First-principles data

PBEsol run on TaTi2InB (P4/mmm, #123) finished: D(E) averaged from about 0.2 eV below to about 0.2 eV above EF = 0.692 states/eV per atom, G_Hill = 88.34 GPa, VRH Young's modulus = 222.4 GPa, elastic stiffness c11 = 301.6 GPa, elastic stiffness c12 = 67.15 GPa, elastic stiffness c13 = 72.79 GPa
r2SCAN run on CaIrNiSi2 (I-4m2) finished: D(E) averaged from about 0.2 eV below to about 0.2 eV above EF = 0.530 states/eV per atom
SCAN run on RhCuGa2 (I-4m2, #119), in the CoCuGa2 lattice finished: D(E) averaged from about 0.2 eV below to about 0.2 eV above EF = 0.216 states/eV per atom, avg. Fermi velocity vF = 8.590 10⁵ m/s
r2SCAN run on Au2Se (P-3m1, #164) finished: D(E) averaged from about 0.2 eV below to about 0.2 eV above EF = 0.511 states/eV per atom, avg. Fermi velocity vF = 8.960 10⁵ m/s
WC run on Pt2Ni2GeSi (P4mm, #99) finished: D(E) averaged from about 0.2 eV below to about 0.2 eV above EF = 0.138 states/eV per atom
r2SCAN run on BaLaNi2Bi2 (P-3m1, #164) finished: D(E) averaged from about 0.2 eV below to about 0.2 eV above EF = 0.706 states/eV per atom
TM run on Ti2AgAl3 (Cmmm) finished: D(E) averaged from about 0.2 eV below to about 0.2 eV above EF = 0.483 states/eV per atom
HSE06 run on HfNb2Mo (P4/mmm) finished: D(E) averaged from about 0.2 eV below to about 0.2 eV above EF = 0.929 states/eV per atom, avg. Fermi velocity vF = 4.697 10⁵ m/s
r2SCAN run on A15 V3Ge (Pm-3n), -1.2% uniaxial strain along [110] finished: D(E) averaged from about 0.2 eV below to about 0.2 eV above EF = 1.386 states/eV per atom, strain energy = 0.701 meV per atom, σ_uniaxial (tensile > 0) = -1.664 GPa
vdW-DF3-opt1 run on HfGe2 (Cmcm, #63), ε_biax = -4.5% in the (010) plane finished: D(E) averaged from about 0.2 eV below to about 0.2 eV above EF = 0.302 states/eV per atom, strain energy = 61.84 meV per atom, mean biaxial stress (tension positive) = -13.13 GPa
HSE06 run on TaW5 (Cmmm, #65) finished: D(E) averaged from about 0.2 eV below to about 0.2 eV above EF = 0.243 states/eV per atom
BEEF-vdW run on cubic BaOsO3 finished: D(E) averaged from about 0.2 eV below to about 0.2 eV above EF = 0.897 states/eV per atom
r2SCAN run on ZrAgZn2 (P4/mmm, #123) finished: D(E) averaged from about 0.2 eV below to about 0.2 eV above EF = 0.663 states/eV per atom, directionally averaged bare plasma frequency = 4.467 eV, bare in-plane plasma frequency ωp,ab = 3.810 eV, free-carrier plasma energy in the c direction = 5.553 eV, direction-averaged resistivity scaling figure of merit (ρ0λ) = 11.90 10⁻¹⁶ Ω m², in-plane ρ0 × λ (⊥ c) = 15.31 10⁻¹⁶ Ω m²
MS2 run on TaNbAl6 (P4/mmm) finished: D(E) averaged from about 0.2 eV below to about 0.2 eV above EF = 0.752 states/eV per atom
rev-vdW-DF2 run on Mg5Ag3 (Cmmm, #65) finished: D(E) averaged from about 0.2 eV below to about 0.2 eV above EF = 0.284 states/eV per atom
r2SCAN run on Ti2N (Pmmn, #59) finished: D(E) averaged from about 0.2 eV below to about 0.2 eV above EF = 0.747 states/eV per atom, directionally averaged bare plasma frequency = 3.629 eV, direction-averaged resistivity scaling figure of merit (ρ0λ) = 11.51 10⁻¹⁶ Ω m²